Simulation summary

Crystal & Symmetry & System & Theory & Remark & Result \\
\hline
HfTa$_{3}$Nb$_{2}$N$_{6}$ & P3m1 & constrained to the HfZr$_{3}$Nb$_{2}$N$_{6}$ lattice & DFT-PBEsol & - & DOS within ~0.4 eV of E$_{F}$ 0.423 states/eV per atom \\
Sr$_{3}$LaTaAl$_{3}$O$_{12}$ & Amm2 & - & vdW-DF-C09 & - & DOS within ~0.4 eV of E$_{F}$ 0.250 states/eV per atom \\
ReHf$_{3}$S$_{4}$Se$_{4}$ & P3m1, No. 156 & at 4 gigapascals & rSCAN & - & DOS within ~0.4 eV of E$_{F}$ 0.278 states/eV per atom; spin polarization near the Fermi level 6.81 %; highest spin moment of any atom 0.337 μ_B \\
Sb$_{3}$AlB$_{2}$P$_{6}$ & Cm & constrained to the Ga$_{3}$AlB$_{2}$P$_{6}$ lattice & PBE+D3(BJ) & - & DOS within ~0.4 eV of E$_{F}$ 0.340 states/eV per atom \\
Nb$_{5}$Cu$_{4}$Si$_{4}$ & I4/m & under biaxial strain of +1% in the (001) plane & DFT (LDA) & - & DOS within ~0.4 eV of E$_{F}$ 0.362 states/eV per atom \\
HfTi$_{7}$Si$_{8}$ & Pm & uniaxial [010] strain of -0.5% & DFT-r2SCAN & - & DOS within ~0.4 eV of E$_{F}$ 0.362 states/eV per atom; ΔE vs. the undeformed cell 0.309 meV/atom; stress along the uniaxial loading direction (positive for tension) -1.116 GPa \\
CuNi$_{4}$AlSe$_{8}$ & F$\bar{4}$3m & - & DFT-PBEsol & - & DOS within ~0.4 eV of E$_{F}$ 0.600 states/eV per atom \\
ZrTi$_{5}$N$_{6}$ & C2/m & +2% biaxial strain parallel to (001), zero out-of-plane strain & DFT-PBEsol & - & DOS within ~0.4 eV of E$_{F}$ 0.445 states/eV per atom \\
TaNbMo2Al12 & Pmmm & -1.5% biaxial strain in the (001) plane & DFT-r2SCAN & - & DOS within ~0.4 eV of E$_{F}$ 0.372 states/eV per atom; ΔE vs. the undeformed cell 7.711 meV/atom; average in-plane stress (tensile positive) -5.470 GPa \\
Hf$_{2}$Si$_{4}$C$_{5}$ & R$\bar{3}$m & - & DFT (LDA) & - & DOS within ~0.4 eV of E$_{F}$ 0.200 states/eV per atom \\
RuCo$_{5}$ & P$\bar{3}$m1 & under biaxial strain of -2.4% in the (0001) plane & DFT-PBE & - & DOS within ~0.4 eV of E$_{F}$ 1.039 states/eV per atom; spin polarization near the Fermi level -41.12 %; highest spin moment of any atom 1.643 μ_B; ΔE vs. the undeformed cell 20.60 meV/atom; average in-plane stress (tensile positive) -12.11 GPa \\
Cu$_{6}$TeSe$_{5}$ & P3m1 & under biaxial strain of +1% in the (0001) plane & DFT-PBE & - & DOS within ~0.4 eV of E$_{F}$ 0.367 states/eV per atom; ΔE vs. the undeformed cell 1.118 meV/atom; average in-plane stress (tensile positive) 1.034 GPa \\
NiGe$_{2}$ & Cmce & under biaxial strain of -2% in the (001) plane & vdW-DF-cx & - & DOS within ~0.4 eV of E$_{F}$ 0.362 states/eV per atom; average in-plane stress (tensile positive) -4.760 GPa \\
Cd4Hg2S3Se3 & P-3m1 & - & DFT-r2SCAN & doubtful & DOS within ~0.4 eV of E$_{F}$ 0.178 states/eV per atom \\
YGe$_{2}$SbTe$_{5}$ & P3m1 & ordered P3m1 structure with 10% unlike-atom pairs & DFT-r2SCAN & - & DOS within ~0.4 eV of E$_{F}$ 0.484 states/eV per atom \\
Hf5C5O2 & C2/m & on the lattice of Hf5N5O2 & AM05 & - & DOS within ~0.4 eV of E$_{F}$ 0.221 states/eV per atom \\